orthorhombic ordered Mg1.5Zn0.5Sn (#72) was studied in DFT (r2SCAN), where its formation energy equals -0.10 eV/atom.

monoclinic CrNi6Rh2 (#12) was studied in DFT (r2SCAN), where its formation energy equals 0.00 eV/atom.

tetragonal VNiCuZn (#99) was studied in DFT (r2SCAN), where its formation energy equals -0.11 eV/atom.

Within r2SCAN+rVV10, tetragonal Cs2NpSe2Br2 (#139) is found to have a formation energy of -1.80 eV/atom.

orthorhombic EuYAuTe3 (#63) was studied in r2SCAN+rVV10, where its formation energy equals -1.36 eV/atom.

tetragonal Cs3ZrOF5 (#107) was studied in DFT (r2SCAN), where its formation energy equals -3.33 eV/atom.

monoclinic WMo5 (#12) was studied in DFT (r2SCAN), where its formation energy equals 0.00 eV/atom.

Within DFT (r2SCAN), Sc3MgN (P2/m) is found to have a formation energy of -0.84 eV/atom.